[PBE+D3(BJ)] BiScSb2Se3Te3 (space group Pm), sheet, 1 layer: cleavage energy = 0.42 J m-2
[PBEsol] CdZnMg8O10 (space group R-3m) (remark: doubtful: it includes the strain energy of another functional's geometry): heat of formation = -2.54 eV atom⁻¹
[PBE] h-Al2Ti, (010)-oriented surface, 6.0 Å film: density of states N(E) averaged over approximately E_F ± 0.2 eV = 0.413 states/eV per atom
[LDA (VWN)] Al2CuMg (space group Cmcm), (001)-oriented surface, 14.1 Å film: density of states N(E) averaged over approximately E_F ± 0.2 eV = 0.379 states/eV per atom
[PBE] GaSc (space group Pm-3m), (110)-oriented surface, 9.5 Å film: mean nearest-neighbour distance = 2.898 Å, film thickness t from the outermost nuclear positions = 7.295 Å, separation of the closest pair of atoms = 2.887 Å
[PBE] TiTaN2 (space group P-3m1), neutral Ti-on-Ta antisite, 36-atom cell, from the pure elements: formation enthalpy = -1.09 eV
[PBE] Si7C (space group P-43m), B substituting for C, 1 in 4 (remark: doubtful): density of states N(E) averaged over approximately E_F ± 0.4 eV = 0.141 states/eV per atom
[LDA] Ge2Y2Te5 (space group P-3m1), neutral Y interstitial, 36-atom cell (remark: doubtful): total magnetization of the cell = 0.000 μB, maximum local spin moment = 0.000 μB